First-principles data

| Formula | Symmetry | Case | Method | Calculated smallest direct gap [eV] |
|---|---|---|---|---|
| AuIrSe2 | R-3m | on the lattice of AuIrS2 | DFT-HSE06 | 2.429 |